tetragonal Ca8Mo7O28(AsO4) (space group No. 81); r2SCAN+U (remark: the magnetic order is undecided); largest site-resolved magnetic moment: 0.15 μB; Js: 0.02 T; spin polarization ratio at the Fermi energy (absolute value): 98 %